Calculated properties

Compound; Space group; Theory; EFG V_zz (Rb) [×10²¹ V/m²]; η of the EFG at Rb; Rb NQCC (absolute value) [MHz]; Highest NQR transition frequency for Rb [MHz]; EFG V_zz (Pb) [×10²¹ V/m²]; η of the EFG at Pb
RbPbCo2Br8; R-3, rhombohedral; r²SCAN+U+rVV10; 0.27; 0.16; 0.879; 0.442; -1.04; 0.12